Computed values

formula, symmetry, system, functional, remark, result, measured
hexagonal Ni4InSb (11-20), "P-6m2, No. 187", 8.6 Å slab, PET-OMat-S (machine-learned potential), -, surface energy 1.00 J/m2, -
rhombohedral TaNbC2 (11-20), "R-3m, No. 166", 7.9 Å slab, r2SCAN meta-GGA, -, surface energy 3.36 J/m2, -
SnO, -, nanosheet, r2SCAN meta-GGA, doubtful: it relaxed to a cell whose proportions differ from the given one's by over 8%, electron effective mass 0.50 m_e, -
2H-SnS2, "P-3m1, No. 164", "nanosheet, 1L nanosheet", LAK, -, ionization potential 7.24 eV, SnS2 (P-3m1): ionisation energy 6.54 eV
rhombohedral Sb (0001), -, 3.7 Å slab, PW91+SOC, -, ionization potential 5.01 eV, -
NbWMo2Se8, P-6m2, "neutral Se vacancy (site 3 of 4), 36-atom cell", r2SCAN+rVV10, -, density of states within about 0.4 eV of the Fermi level 0.268 states/eV per atom, -
trigonal Ga2AlAsSb2, "P3m1, No. 156", -, DFT (PBEsol), -, bulk modulus 56 GPa, -
monoclinic Bi4PO4Cl, "C2/m, No. 12", -, DFT (PBE), -, volume 19.5 Å³/atom, -
Cs2AgBiI4Br2, I4/mmm, -, PBE+D3(BJ), doubtful: the cell and its end members may not have kept one structure, energy of mixing from Cs2AgBiBr6 and Cs2AgBiI6 in the Fm-3m structure 4.965 meV/atom, -
tetragonal NaBiSeS, "I41md, No. 109", -, DFT-LDA, -, formation energy -0.76 eV/atom, -
orthorhombic S (001), "Cmmm, No. 65", 10.3 Å slab, r2SCAN meta-GGA, doubtful: it includes the strain energy of another functional's geometry, surface energy -0.03 J/m2, -
orthorhombic MgSiN2 (100), -, 7.9 Å slab, PBEsol+D3, -, ionization potential 4.69 eV, -
rhombohedral Li2TaNbO6, "R-3, No. 148", -, DFT (PBE), -, elastic constant C33 275.6 GPa; elastic constant C44 110.9 GPa; Poisson's ratio (Hill average) 0.220; longitudinal speed of sound in a polycrystal 6.841 km/s; transverse speed of sound in a polycrystal 4.097 km/s; elastic Debye temperature 609.5 K, -
PtS2, -, nanosheet, revPBE, -, calculated band gap 1.83 eV, -
tetragonal CsTlClI (110), "P4mm, No. 99", 10.5 Å slab, DFT (PBEsol), -, electron affinity 2.00 eV, -
Fe2TiO5, Cmcm, "(001) surface, 15.2 Å film", DFT (PBE), not the ground state, surface energy 0.68 J/m2, -
B1 HfN (001), -, 13.5 Å slab, DFT (PBE), -, density of states within about 0.2 eV of the Fermi level 0.277 states/eV per atom, -
zinc blende GaN (110), "F-43m, No. 216", 11.2 Å slab, DFT (PBE), -, surface energy 1.70 J/m2, -
TaNb2C3, P-3m1, "(10-10) surface, 11.0 Å film", DFT-LDA, doubtful: it includes the strain energy of another functional's geometry, surface energy 3.65 J/m2, -
trigonal InGaPAs, "P3m1, No. 156", -, DFT (PBE), -, lattice constant a 4.125 Å; lattice constant c 13.64 Å, -
rhombohedral BaHfO2 (11-20), "R3m, No. 160", 7.3 Å slab, DFT (PBEsol), -, work function 2.30 eV, -
rhombohedral Sc3In2N5, "R-3m, No. 166", -, DFT-LDA, -, mean electronic relative permittivity 9.280; long-wavelength refractive index (mean over directions) 3.046, -
hexagonal WMo3Te8, "P-6m2, No. 187", "point defect V_Te^{0} (site 4 of 4), periodic cell with 36 atoms", DFT (PBE), -, net spin moment of the cell 1.981 μB; largest spin moment on one atom 0.612 μB, -
ScAlO3 perovskite (001), "Pnma, No. 62", 5.0 Å slab, DFT (PBE), -, ionization potential 5.98 eV, -
trigonal MoN, "P31c, No. 159", "point defect O_i^{0}, periodic cell with 48 atoms", r2SCAN meta-GGA, -, density of states within about 0.4 eV of the Fermi level 0.342 states/eV per atom, -
trigonal Si3CGe2, "P3m1, No. 156", -, r2SCAN meta-GGA, -, density of states within about 0.4 eV of the Fermi level 0.114 states/eV per atom, -
tetragonal CuSnO2, "P4mm, No. 99", "nanosheet, thickness of 3 layers", PBE+D3, doubtful, work function 5.20 eV, -
wurtzite AlP, P63mc, "(11-20) surface, 9.7 Å film", r2SCAN+D3(BJ), -, electron affinity 3.84 eV, -
orthorhombic GaNbO4 (010), "Cmmm, No. 65", 10.0 Å slab, MACE-MPA-0 (machine-learned potential), -, surface energy 0.33 J/m2, -
WC-type TaN (11-20), -, 7.3 Å slab, DFT (PBEsol), -, mean distance to the nearest neighbour 2.133 Å; distance between the film's outermost nuclei 5.670 Å; shortest distance between two atoms 2.048 Å, -
trigonal CdMgO2, "P3m1, No. 156", "point defect V_Cd^{0}, periodic cell with 36 atoms", DFT (PBEsol), -, net spin moment of the cell 1.999 μB; largest spin moment on one atom 0.295 μB, -
SnGe, F-43m, "(110) surface, 11.0 Å film, hydrogen-capped", rev-vdW-DF2, -, electron affinity 4.38 eV, -